DFT results

Task: estimate the ωB97X-D3(BJ) result for the transition state of the gas-phase oxidative addition MoCp2 + NH3 → MoH(NH2)Cp2 (triplet path).
Answer: magnitude of ν_imag 1297 cm^-1, Σq_Hirshfeld (atoms of reactant 1) 0.08 e and net unpaired spin population on the atoms from the first reactant 1.76

Q: What does DFT (r2SCAN) give for Cl substituting for Hf in an off-center position in orthorhombic HfSi (hafnium monosilicide) [Pnma] (remark: not checked against measurements)?
A: The relative formation energy of Cl (most stable site = 0) under extreme Hf-rich conditions, at which a native defect forms at no energy cost is 6.15 eV, the relative formation energy of Cl (most stable site = 0) under extreme Si-rich conditions, at which a native defect forms at no energy cost is 0.00 eV and the defect formation energy relative to the lowest-energy Cl site, with chemical potentials halfway between their extremes is 2.22 eV.

Q: What does PBE0-D3(BJ)//ωB97X-D3(BJ) give for gaseous Co(OH)⁻ (quartet, anion of: hydroxocobalt) (remark: the doublet is spin-contaminated, so the true gap may differ much)?
A: The change in electronic energy from quartet to doublet is 0.61 eV.

Task: estimate the r2SCAN+rVV10 result for a shorted capacitor of wurtzite Al0.75Sc0.25N (0001) between Ni(111) electrodes (8 cation planes thick, ordered alloy with zigzag chains of the rarer cation, fcc Ni strained to fit the film, abrupt single-domain model, planes counted from the interface that the polarization points away from) (remark: not checked against measurements).
Answer: polar cation–anion off-centring along the film normal in cation layer 1 0.55 Å, polar cation–anion off-centring along the film normal in cation layer 2 0.55 Å, polar cation–anion off-centring along the film normal in cation layer 3 0.55 Å, polar cation–anion off-centring along the film normal in cation layer 4 0.56 Å, polar cation–anion off-centring along the film normal in cation layer 5 0.55 Å and polar cation–anion off-centring along the film normal in cation layer 6 0.56 Å

Q: What does r2SCAN+rVV10 give for one Kr atom in glassy Si3N4 (bottleneck geometry for a single cell: centre to nearest atom of the empty glass 1.59 Å, ring composition 7 Si and 7 N, shortest guest–glass separation Kr···N 2.48 Å) (remark: not checked against measurements; a learned potential made the glass; bonds of the glass change)?
A: The permeation barrier (highest point on the lowest-barrier path through the glass, relative to the free gas) is 9.62 eV, the Ea for diffusion (highest transition state on the easiest route through the glass vs. the most stable site) is 7.76 eV and the ZPE-corrected minus uncorrected permeation barrier is 0.02 eV.

Q: What does rev-vdW-DF2 give for CHOH adsorbed on Rh(111) precovered with 6.0 CO per nm² (1.01 nm² cell) (remark: this method missed its lab check on clean surfaces)?
A: The ΔEf (vs. CH4(g), H2O(g), H2(g)) is 1.02 eV and the coverage-induced change in adsorption energy from the clean surface (positive if weaker) is -0.19 eV.

Task: estimate the ωB97M-V/SMD//B3LYP-D4 result for the first intermediate in the aqueous cleavage of the Ge-Ge bond of Ge(OH)3-GeH3 (a cluster model of germanium) by water (3 further explicit waters, in pure water, associative path; at this point: adduct).
Answer: bond order (Wiberg) of the Ge–Ge linkage to the departing fragment 0.90, intrinsic atomic orbital (IAO) charge on the Ge center 1.33 e and leaving-germanium IAO charge 0.23 e

Q: What does B2GP-PLYP-D3(BJ)//ωB97X-D3(BJ) give for the gas-phase DEA process e⁻ + Cu(OH) → Cu + OH⁻ (remark: not checked against measurements)?
A: The minimum energy thermochemically required for the reaction at 0 K is 1.38 eV.

Task: estimate the r2SCAN+rVV10//rev-vdW-DF2 result for SiICH3* → CH3* + SiI* on Si-terminated tetragonal WSi2(112) (remark: the same calculation in rev-vdW-DF2 missed its lab check; the surface itself rearranges; a much lower path may exist).
Answer: intrinsic activation energy of the surface step, from the adsorbed reactant 1.28 eV

Q: What does PBE0-D3(BJ) give for the gas-phase reaction Ru(CH2CHCH2)2(cod) → Ru(cyclo[CH2CH2CHCHCH2CHCHCH])(CH2CHCH2) + CH3CHCH2 (cod: 1,5-cyclooctadiene) (remark: not checked against measurements)?
A: The ΔrH(298 K) is 120.9 kJ/mol and the ΔS_rxn (298 K, 1 bar) is 221 J/(mol K).

Task: estimate the PBE0-D3(BJ) result for the gas-phase reaction BMe2(NHMe) → BHMe2 + HN=CH2.
Answer: size of the imaginary frequency along the reaction coordinate at the transition state 330 cm^-1, transition-state C-H bond length (bond being broken) 2.103 Å, transition-state B-N bond length (bond being broken) 1.777 Å and B-H distance of the forming bond at the TS 1.244 Å

Q: What does DFT-PBEsol give for the band of the skeletal bend at Hf bonded to five O (mixed with the Hf-O stretch of O bonded to two Hf; skeletal bend at Hf bonded to seven O; the higher in wavenumber of 2 such; one mode per cell) at the reacting site after the step O-H* + Hf(OMe)4 → O-Hf(OMe)3* + MeOH on hydroxylated (-111) face of monoclinic-phase HfO2 with singly coordinated OH at 2.3 nm⁻² and bridging OH at 2.3 nm⁻² (cell area 1.3 nm²) (remark: such values missed their lab check in r2SCAN+rVV10; the product may have lower forms)?
A: The harm. freq. is 530 cm^-1.

Task: estimate the HSE06 on r2SCAN+rVV10 geometries result for a free-standing (100) film of 6 cation layers cut from antipolar orthorhombic (Pbca) Hf0.5Zr0.5O2 (indexed on a 10.0 × 5.2 × 5.1 Å cell, Hf and Zr in alternate planes, with 1 H2O taken up on each face per 27 Å² cell) (remark: not checked against measurements; sensitive to the arrangement of H).
Answer: magnitude of the vacuum potential step across the slab 0.00 eV and IP − IP_bare (each from the bulk valence band edge and averaged over both faces) -0.83 eV

Task: estimate the optB88-vdW//r2SCAN+rVV10 result for the reaction MoCp2H2 → C10H11Mo* + H* (by C-H scission; MoCp2H2 = bis(cyclopentadienyl)dihydridomolybdenum) at a full inhibitor layer of acetylacetone (enol) (bound by Hacac → C5H7O2* + ½ H2; 3.3 per nm²), less one molecule per cell, on bare Mo(110) (1.54 nm² cell) (remark: not checked against measurements; the top may be a constrained point on the way into the layer).
Answer: ΔETS (vs. separated reactants) 1.32 eV, Ea from the adsorbed state 2.25 eV and ΔETS, inhibited minus uninhibited surface, each at its best site 3.88 eV

Q: What does ωB97M-V//ωB97X-D3(BJ) give for dissociative electron ionisation of an isolated BiCl molecule into Bi⁺, neutral Cl and 2 outgoing electrons (remark: not checked against measurements; an atom's spin-orbit lowering may be too small)?
A: The minimum energy thermochemically required for the reaction at 0 K is 10.34 eV.

Task: estimate the PBE0-D3(BJ) result for gaseous AlH2(dmap) (dmap: 1-dimethylamino-2-propoxide).
Answer: d(Al-N), central atom to ligand 2.053 Å, d(Al-O), central atom to ligand 1.752 Å, d(Al-H), central atom to ligand 1.595 Å, IAO partial charge of the central Al atom 0.86 e and central-atom Al net charge from Bader charge analysis 2.36 e

Q: What does optB88-vdW//rev-vdW-DF2 give for CH3CN(ads) on TiN(100) with N/Ti termination (remark: the same calculation in rev-vdW-DF2 missed its lab check on binding energies)?
A: The G_ads (harmonic), 10 Pa, 200 °C is 0.38 eV, the G_ads (harmonic), 10 Pa, 300 °C is 0.59 eV and the G_ads (harmonic), 10 Pa, 400 °C is 0.81 eV.

Task: estimate the RPBE//r2SCAN+rVV10 result for the etch step CH3F(g) → CH3 (on 1 O) + F (on 2 Zn) (CH3F breaking its C-F bond) on wurtzite-phase ZnO (10-10) surface without adsorbates (1.34 nm² surface cell) (remark: not checked against measurements).
Answer: energy barrier from the adsorbed reactants to the transition state 1.72 eV, transition state energy ETS referenced to the free reactants 1.69 eV and activation energy of the reverse reaction 2.53 eV

Q: What does DFT (r2SCAN) give for an O atom (bonded to 1 In, 1 Ga and 1 Zn at 1.83 to 2.08 Å) in amorphous InGaZnO4 generated with a cooling rate of 3 K/ps (quenched, defect-free, sample ID 2) (remark: such values missed their lab check; a learned potential made the glass)?
A: The ¹⁷O QCC (C_Q) is 4.56 MHz and the quadrupolar asymmetry parameter ηQ is 0.28.

Q: What does DFT (r2SCAN) give for Mn substituted for Ti at the (011) twin boundary in TiSi2 (C54 structure) (0.88 solutes/nm², a < b < c setting) (remark: the solute's site lies off the boundary plane)?
A: The shortest Mn–Si interatomic distance is 2.43 Å, the Bader charge of the Mn solute is 0.33 e and the normal expansion relative to the clean grain boundary is -0.02 Å.

Q: What does ωB97M-V//ωB97X-D3(BJ) give for the gas-phase EI fragmentation OsOF4 + e⁻ → [OsF4]⁺ + O + 2e⁻ (remark: not checked against measurements; a ground state's spin is unsure)?
A: The minimum energy thermochemically required for the reaction at 0 K is 15.89 eV.

Task: estimate the DFT (r2SCAN) result for the polar Pca2₁ phase of Hf0.5Zr0.5O2 with 9.38 cat.% Ca and compensating vacancies on 4.69% of O sites (stress-free, Zr15Hf14Ca3O61 SQS supercell, one configuration) (remark: the polar phase is strongly distorted; a more distorted form of the stress-free polar phase is lower; linear only in small fields).
Answer: mean static dielectric constant at fixed strain 28.8, static k value along the long a-axis at fixed strain 21.2, ε22^S (static) 25.2 and static dielectric constant along the polar c axis at fixed strain 39.8

Task: estimate the HSE06 on r2SCAN geometries (VASP) result for Sb solute atom at an As lattice site, coherent TB on (111), in cubic GaAs (gallium arsenide) [F-43m] (twinned by rotation, not reflection, net charge 0) (remark: not checked against measurements).
Answer: segregation energy at the site closest to the fault plane (negative = bound) -0.016 eV

Q: What does optB88-vdW//rev-vdW-DF2 give for cyclo[C(CH2CH3)(SiCl2)CHCHCHCH]* -> cyclo[C(CH2CH3)(SiCl)CHCHCHCH]* + Cl* on Si-terminated NiSi2(111) (remark: the same calculation in rev-vdW-DF2 missed its lab check)?
A: The intrinsic activation energy of the surface step, from the adsorbed reactant is 0.82 eV.